{"formula": "Ge2SiP4", "sg": "C2/m, #12", "xc": "r2SCAN+rVV10", "ΔE_f [eV atom⁻¹]": -0.06}
{"formula": "CdZnGe2As4", "sg": "I-42m, #121", "xc": "r2SCAN+rVV10", "calculated bandgap [eV]": 0.00}
{"formula": "MnFeAl", "sg": "I4mm, #107", "xc": "r2SCAN meta-GGA", "ΔE_f [eV atom⁻¹]": -0.14}
{"formula": "AlSiSe", "sg": "R-3m, #166", "xc": "r2SCAN+rVV10", "net magnetic moment μ [μ_B/atom]": 0.00}
{"formula": "Cs7Sc4VS12", "sg": "P3m1, #156", "case": "start: r²SCAN", "xc": "G0W0 from r2SCAN", "minimum direct gap from r²SCAN-based G₀W₀ [eV]": 3.11, "ΔE_g (direct minus fundamental, G0W0 from r²SCAN) [eV]": 0.06}
{"formula": "Rh2Si", "sg": "Fm-3m, #225", "case": "(110) surface plane", "xc": "DFT (PBEsol)", "workfunction [eV]": 4.90}
{"formula": "Ba2Co3O6(O2)", "sg": "I-42m, #121", "xc": "HSE06 hybrid DFT", "mean atomic volume [A^3/atom]": 17.7}
{"formula": "YCu2O4", "sg": "C2/c, #15", "xc": "HSE06 hybrid DFT", "average altermagnetic spin splitting (HSE06) [eV]": 0.034}
{"formula": "AlTi2O4", "sg": "Fd-3m", "xc": "r2SCAN+U", "calculated direct band gap [eV]": 0.78}
{"formula": "ramsdellite manganese(IV) oxide", "xc": "r2SCAN+U with spin-orbit coupling", "canting angle of the magnetic moments [°]": 0.04, "weak ferromagnetic component of the moment per magnetic ion [μB]": 0.002}
{"formula": "LuTaRu4Sn2", "sg": "P4/mmm, #123", "xc": "r2SCAN meta-GGA", "ΔE_f [eV atom⁻¹]": -0.47}
{"formula": "CuSeS3", "sg": "P212121", "xc": "r2SCAN+rVV10", "net magnetic moment μ [μ_B/atom]": 0.00}